Calculated properties

Within ωB97X-D3(BJ), gaseous MoO2EtCl (name: chloro(ethyl)dioxomolybdenum) is found to have a smallest ∠(Cl–Mo–O) of 113 degrees, a widest angle at molybdenum between Mo–Cl and Mo–O bonds of 114 degrees and an O-Mo-O bond angle of 109 degrees.